DFT results

## Pd5SiP (P4/mmm), on the lattice of Ni5SiP
PBEsol results
N(E) within ~0.2 eV of EF: 0.314 states/eV per atom

## ZrTi5Ga2N2 (Amm2)
WC results
N(E) within ~0.2 eV of EF: 0.616 states/eV per atom

## TaCu3 (Fm-3m)
PBEsol results
N(E) within ~0.2 eV of EF: 0.361 states/eV per atom
mean carrier speed at the Fermi energy: 4.528 10⁵ m/s
G_VRH: 52.00 GPa
isotropic Young's modulus in the Voigt–Reuss–Hill (VRH) scheme: 143.3 GPa
direction-averaged ωp: 4.075 eV
direction-averaged resistivity scaling figure of merit (ρ0λ): 14.86 10⁻¹⁶ Ω m²

## Ag2SnGeTe4 (Fmm2)
PBEsol+D3(BJ) results
N(E) within ~0.2 eV of EF: 0.115 states/eV per atom

## TiTaPdAl3 (Amm2)
vdW-DF3-opt1 results
N(E) within ~0.2 eV of EF: 0.464 states/eV per atom

## LuZrTi2P2 (I4mm), biaxial ε∥ = +1.5%, (001) plane
optB88-vdW results
N(E) within ~0.2 eV of EF: 0.807 states/eV per atom
elastic strain energy: 6.803 meV/atom
⟨σ∥⟩ (tension positive): 3.777 GPa

## Ti2InB2 (Cmmm)
AM05 results
N(E) within ~0.2 eV of EF: 0.387 states/eV per atom

## LaSc2AlN4 (R3m), on the lattice of YSc2AlN4
rVV10 results
N(E) within ~0.2 eV of EF: 0.051 states/eV per atom

## WPt2Ni (Pmmm)
PBEsol results
N(E) within ~0.2 eV of EF: 0.700 states/eV per atom
mean carrier speed at the Fermi energy: 4.828 10⁵ m/s
G_VRH: 140.4 GPa
isotropic Young's modulus in the Voigt–Reuss–Hill (VRH) scheme: 364.1 GPa
direction-averaged ωp: 6.063 eV
direction-averaged resistivity scaling figure of merit (ρ0λ): 7.411 10⁻¹⁶ Ω m²

## D022 VNi3 (I4/mmm), -0.75% biaxial strain in the (001) plane
TM results
N(E) within ~0.2 eV of EF: 0.654 states/eV per atom
mean carrier speed at the Fermi energy: 2.781 10⁵ m/s
elastic strain energy: 1.433 meV/atom
⟨σ∥⟩ (tension positive): -2.323 GPa

## Pd2AgSn (Fm-3m)
r2SCAN results
N(E) within ~0.2 eV of EF: 0.366 states/eV per atom
mean carrier speed at the Fermi energy: 9.889 10⁵ m/s

## LaNiGe (P4/nmm)
r2SCAN+rVV10 results
N(E) within ~0.2 eV of EF: 0.751 states/eV per atom